Simulation summary

PBEsol on r2SCAN+rVV10 geometries gives Ruddlesden-Popper Ca4Ti3O10 ((001) film at 0% biaxial strain, space group P21/c, the ideal Ruddlesden-Popper cell's axes a ≤ b) (remark: not checked against measurements; the Ruddlesden-Popper cell can't hold tilts that may lower it) a mean Born dynamical charge of calcium in the a direction of 2.39 e, an average Born effective charge of Ca along the b axis of 2.39 e, a ⟨Z*<sub>cc</sub>⟩ of Ca of 2.59 e, a mean Born dynamical charge of titanium in the a direction of 6.84 e, an average Born effective charge of Ti along the b axis of 6.84 e and a ⟨Z*<sub>cc</sub>⟩ of Ti of 6.09 e.